r2SCAN run on monoclinic Sc6As5Te (C2/m, #12), substitutional Y on the Sc site (Y_Sc) (site 2 of 2), 1 in 18 finished: lattice parameter a = 6.822 angstrom, lattice constant b = 11.79 angstrom, c lattice constant = 6.816 angstrom, average nearest-neighbor distance at the 6-coordinate dopant site = 2.861 angstrom, relative change in volume per atom = 1.108 %